Computed values

titanium nitride in No. 225, interstitial Li atom (Li$_{i}$) / PBEsol on r2SCAN geometries (remark: not checked against measurements) / impurity formation energy of Li with μ_Li = E$_{bulk}$(Li): 4.10 eV
monoclinic hafnium oxide, Hf vacancy paired with an interstitial H atom (V$_{Hf}$–H$_{i}$), q = -1, 3-coordinate O site, point group C1 / RPBE at r2SCAN's lattice (remark: the structure may be metastable in r2SCAN; the structure changed as it relaxed) / length of the defect's H-O bond: 0.978 angstrom / H···O distance from the defect H atom to the nearest acceptor it points toward: 2.155 angstrom / oxygen–oxygen bond distance in the defect centre: 1.479 angstrom
β-silicon nitride, Ti dopant on a Si site (Ti$_{Si}$), total spin moment of 0 μB in the 0 charge state and 1 μB in the -1 charge state / HISS (remark: such barriers missed their lab check, and real ones can be far lower) / height of the crossing point above the initial-state minimum in the configuration coordinate diagram, electron capture at q = 0: 1.32 eV / ΔE$_{b}$ for e⁻ capture (Marcus), initial charge state 0: 1.19 eV / ΔE$_{b}$ for h⁺ capture (Marcus), initial charge state -1: 2.47 eV
F⁻ formation from gaseous AlFBr$_{2}$ by electron-induced ion-pair dissociation, leaving AlBr$_{2}$⁺ / CCSD(T)//ωB97X-D3(BJ) (remark: not checked against measurements) / thermochemical onset at 0 K: 10.80 eV
Σ37 (610)[001] symmetric tilt grain boundary in diamond-cubic Si / HSE06 (remark: not checked against measurements) / grain-boundary energy, γ$_{GB}$: 0.737 J/m^2
surface reaction Al(C$_{2}$H$_{5}$)$_{3}$* + TiBr$_{4}$* ⟶ Al(C$_{2}$H$_{5}$)$_{3}$Br* + TiBr$_{3}$* on the Al-terminated Al$_{3}$Ti(110) slab / harmonic transition-state theory on RPBE//rev-vdW-DF2 (remark: the program warned about an electronic state; the saddle is only one stage's, and another may be higher; DFT didn't follow the whole path; a reactant or product has no intact minimum) / log10 of the reverse rate constant in s⁻¹ at 300 °C, per site at unit coverages: 8.7
reaction Rh(CH2CHCH2)3(g) + 51/2 H2O2(g) → Rh(s) + 9 CO2(g) + 33 H2O(g) / optB88-vdW//rev-vdW-DF2 (remark: this method missed its lab check, putting depositions too far uphill) / electronic contribution to the reaction energy: -80.10 eV / reaction free energy at 200 °C with each gas at 1 bar: -90.54 eV / reaction free energy at 300 °C with each gas at 1 bar: -92.61 eV / reaction free energy at 400 °C with each gas at 1 bar: -94.62 eV
tetragonal magnesium fluoride, As dopant on a F site (As$_{F}$) / r2SCAN with HSE06 band edges (remark: an unsure finite-size correction; the host's gap may be too narrow) / trap level E$_{t}$ − E$_{v}$ (3+/2+): 3.32 eV / trap depth E$_{c}$ − E$_{t}$ (3+/2+): 6.15 eV / trap level E$_{t}$ − E$_{v}$ (2+/+): 4.66 eV / trap depth E$_{c}$ − E$_{t}$ (2+/+): 4.81 eV
gaseous MoCl3I⁻, quartet, anion of: trichloroiodomolybdenum / B2GP-PLYP-D3(BJ)//ωB97X-D3(BJ) (remark: the doublet is spin-contaminated, so the true gap may differ much) / E$_{elec}$(S = 1/2) − E$_{elec}$(S = 3/2): 0.47 eV
*Al(CH$_{3}$CH(CH$_{2}$)CH$_{3}$)2 + *ScCl$_{3}$ → *Al(CH$_{3}$CH(CH$_{2}$)CH$_{3}$)2Cl + *ScCl$_{2}$ step over the Al–Sc-terminated Al$_{3}$Sc (111) facet / rev-vdW-DF2 / d(Sc–Cl) at the transition state for the bond being cleaved: 4.10 angstrom / d(Al–Cl) at the transition state for the incipient bond: 2.67 angstrom / magnitude of the TS imaginary frequency with the slab atoms held fixed: 37 1/cm / q$_{Bader}$(ads) at the TS: -0.78 e / ZPVE correction to the forward barrier height: -0.02 eV
gas-phase reaction Sn(NEtMe)4 + H2O → Sn(NEtMe)3(OH) + HNEtMe / r2SCAN-D4//PBE0-D3(BJ) (remark: not checked against measurements) / ΔH$_{rxn}$ at 298 K: -38.0 kJ mol⁻¹
the aqueous cleavage of the Si-O bond of Si(OH)3-OSiH3 (a cluster model of SiO2) by acid hydrolysis with H3O⁺, no further explicit waters, etchant at 1 mol/L, associative path / ωB97M-V/SMD//B3LYP-D4 (remark: this method missed its lab check; with so few waters the separated reactants lie too high, so the etchant seems too reactive) / ΔE$_{elec}$ of the reactant complex vs. separated reactants: -37.0 kJ mol⁻¹ / electronic energy of the first transition state (Si-O bond formation) relative to the separated reactants: 39.7 kJ mol⁻¹ / relative electronic energy of the adduct intermediate (separated reactants set to zero): 2.0 kJ mol⁻¹ / relative electronic energy of TS2 (Si-O scission, separated reactants as zero): 29.9 kJ mol⁻¹ / electronic energy of the product complex relative to the isolated reactants: 0.6 kJ mol⁻¹